Computed values

r2SCAN predicts that the Σ49 (9-14)[11-2] symmetric tilt grain boundary in fcc Rh has a shortest Rh-Rh distance of 2.34 Å.